Calculated properties

Ta2RuRh (C2/m, #12) was studied in r²SCAN, where its real part of the dielectric function at 633 nm equals 3.7 and its imaginary part of the dielectric function at 633 nm equals 28. Within r²SCAN, Rb2InGaF6 (R-3, #148) is found to have a magnitude of e²qQ/h at the In site of 22.0 MHz, a highest pure quadrupole resonance frequency of indium of 3.66 MHz, a zz component of the Ga electric-field-gradient tensor in its principal axis system of 0.043 ×10²¹ V/m², an EFG asymmetry parameter η at the Ga site of 0.00, a magnitude of e²qQ/h at the Ga site of 0.177 MHz and a highest pure quadrupole resonance frequency of gallium of 0.089 MHz.